DFT results

r²SCAN run on CoSi3P3 (space group P21) finished: elastic stiffness C11 = 291 GPa, elastic stiffness C12 = 27.5 GPa, elastic stiffness C13 = 61.2 GPa, elastic stiffness C22 = 301 GPa, elastic stiffness C23 = 36.8 GPa, elastic stiffness C33 = 299 GPa
r²SCAN run on SrGeN2 (space group I-42d) finished: elastic stiffness C11 = 278 GPa, elastic stiffness C12 = 74.1 GPa, elastic stiffness C13 = 87.2 GPa, elastic stiffness C33 = 121 GPa, elastic stiffness C44 = 78.8 GPa, elastic stiffness C66 = 39.2 GPa
r²SCAN run on chalcopyrite CaGeN2 finished: elastic stiffness C11 = 312 GPa, elastic stiffness C12 = 75.1 GPa, elastic stiffness C13 = 95.6 GPa, elastic stiffness C33 = 114 GPa, elastic stiffness C44 = 90.0 GPa, elastic stiffness C66 = 14.6 GPa
r²SCAN run on GaPd2Zr2Sb (space group I-42d) finished: elastic stiffness C11 = 192 GPa, elastic stiffness C12 = 102 GPa, elastic stiffness C13 = 100 GPa, elastic stiffness C33 = 189 GPa, elastic stiffness C44 = 68.5 GPa, elastic stiffness C66 = 68.5 GPa
r²SCAN run on BaB2O4 (space group R3c) finished: elastic stiffness C11 = 133 GPa, elastic stiffness C12 = 69.1 GPa, elastic stiffness C13 = 27.9 GPa, elastic stiffness C33 = 56.1 GPa, elastic stiffness C44 = 2.0 GPa, elastic stiffness C14 = -4.1 GPa; vs experimental value: C11 124 GPa (β, single crystal, at 273 or 293 K), C12 60.3 GPa (β, single crystal, 298 K), C13 49.4 GPa (β, single crystal, 298 K), C33 53.3 GPa (β, single crystal, 298 K), C44 7.8 GPa (β, single crystal, 298 K)
r²SCAN run on Al10MgO16 (space group R3m) finished: elastic stiffness C11 = 414 GPa, elastic stiffness C12 = 130 GPa, elastic stiffness C13 = 101 GPa, elastic stiffness C33 = 385 GPa, elastic stiffness C44 = 88.9 GPa, elastic stiffness C14 = -39.1 GPa
r²SCAN run on Ta2Ir2InSb (space group I-42d) finished: elastic stiffness C11 = 292 GPa, elastic stiffness C12 = 146 GPa, elastic stiffness C13 = 147 GPa, elastic stiffness C33 = 291 GPa, elastic stiffness C44 = 84.9 GPa, elastic stiffness C66 = 85.6 GPa
r²SCAN run on RbScSe2O6 (space group P63mc) finished: elastic stiffness C11 = 143 GPa, elastic stiffness C12 = 47.2 GPa, elastic stiffness C13 = 18.4 GPa, elastic stiffness C33 = 26.4 GPa, elastic stiffness C44 = 13.3 GPa
r²SCAN run on AgGaO2 (space group Pna21) finished: elastic stiffness C11 = 114 GPa, elastic stiffness C12 = 98.2 GPa, elastic stiffness C13 = 104 GPa, elastic stiffness C22 = 183 GPa, elastic stiffness C23 = 112 GPa, elastic stiffness C33 = 139 GPa
r²SCAN run on ordered AgTe0.5S1.5 (space group Cc) finished: elastic stiffness C44 = 11.8 GPa, elastic stiffness C55 = 9.2 GPa, elastic stiffness C66 = 16.0 GPa, elastic stiffness C15 = -2.2 GPa, elastic stiffness C25 = 5.1 GPa, elastic stiffness C35 = 9.4 GPa
r²SCAN run on Mg2AlVO6 (space group R3) finished: elastic stiffness C15 = 4.2 GPa
r2SCAN+rVV10 and r2SCAN run on POF (space group P21) finished: elastic stiffness C44 = 23.2 GPa, elastic stiffness C55 = 6.1 GPa, elastic stiffness C66 = 7.4 GPa, elastic stiffness C15 = -3.2 GPa, elastic stiffness C25 = 2.0 GPa, elastic stiffness C35 = 2.5 GPa
r²SCAN run on ordered YAgSe1.5S0.5 (space group Cm) finished: elastic stiffness C46 = -1.2 GPa
r2SCAN+rVV10 and r2SCAN run on C10H24BrN2NaO5 (space group C2) finished: elastic stiffness C11 = 26.6 GPa, elastic stiffness C12 = 15.6 GPa, elastic stiffness C13 = 15.4 GPa, elastic stiffness C22 = 31.1 GPa, elastic stiffness C23 = 13.7 GPa, elastic stiffness C33 = 28.3 GPa
r2SCAN+rVV10 and r2SCAN run on ordered Ba3As0.5P1.5 (space group R3) finished: elastic stiffness C11 = 47.9 GPa, elastic stiffness C12 = 29.0 GPa, elastic stiffness C13 = 21.7 GPa, elastic stiffness C33 = 33.3 GPa, elastic stiffness C44 = 8.8 GPa, elastic stiffness C14 = 0.7 GPa
r²SCAN run on beta-NaFeO2-type GaLiSe2 finished: elastic stiffness C11 = 68.2 GPa, elastic stiffness C12 = 31.0 GPa, elastic stiffness C13 = 20.8 GPa, elastic stiffness C22 = 57.0 GPa, elastic stiffness C23 = 22.9 GPa, elastic stiffness C33 = 75.5 GPa
r2SCAN+U and HSE06 run on CoIn2GeO6 (space group R3) finished: elastic stiffness C11 = 319 GPa, elastic stiffness C12 = 163 GPa, elastic stiffness C13 = 101 GPa, elastic stiffness C33 = 226 GPa, elastic stiffness C44 = 63.9 GPa, elastic stiffness C14 = 14.4 GPa
r²SCAN run on ordered Ba0.75Sr0.25MgF4 (space group Cm) finished: elastic stiffness C44 = 49.1 GPa, elastic stiffness C55 = 31.8 GPa, elastic stiffness C66 = 39.6 GPa, elastic stiffness C15 = -5.4 GPa, elastic stiffness C25 = -15.4 GPa, elastic stiffness C35 = -4.6 GPa
r²SCAN run on Al2CaSiO6 (space group C2) finished: elastic stiffness C11 = 264 GPa, elastic stiffness C12 = 96.9 GPa, elastic stiffness C13 = 90.1 GPa, elastic stiffness C22 = 263 GPa, elastic stiffness C23 = 92.3 GPa, elastic stiffness C33 = 290 GPa
r2SCAN+U and HSE06 run on Fe4LuBaO7 (space group P21) finished: elastic stiffness C44 = 47.1 GPa, elastic stiffness C55 = 32.7 GPa, elastic stiffness C66 = 48.7 GPa, elastic stiffness C15 = -6.5 GPa, elastic stiffness C25 = -1.4 GPa, elastic stiffness C35 = 2.4 GPa
r2SCAN+rVV10 and r2SCAN run on Sr2GeSe2S2 (space group Ama2) finished: elastic stiffness C11 = 68.3 GPa, elastic stiffness C12 = 20.9 GPa, elastic stiffness C13 = 33.0 GPa, elastic stiffness C22 = 57.6 GPa, elastic stiffness C23 = 23.9 GPa, elastic stiffness C33 = 82.7 GPa
r²SCAN run on Li2PO2N (space group Cmc21) finished: elastic stiffness C11 = 179 GPa, elastic stiffness C12 = 42.8 GPa, elastic stiffness C13 = 40.8 GPa, elastic stiffness C22 = 183 GPa, elastic stiffness C23 = 51.1 GPa, elastic stiffness C33 = 230 GPa
r²SCAN run on Zn4P6ON12 (space group I-43m) finished: elastic stiffness C11 = 264 GPa, elastic stiffness C12 = 122 GPa, elastic stiffness C44 = 108 GPa
r²SCAN run on RbAlSiO4 (space group Pna21) finished: elastic stiffness C11 = 57.2 GPa, elastic stiffness C12 = 29.4 GPa, elastic stiffness C13 = 40.3 GPa, elastic stiffness C22 = 95.8 GPa, elastic stiffness C23 = 21.4 GPa, elastic stiffness C33 = 118 GPa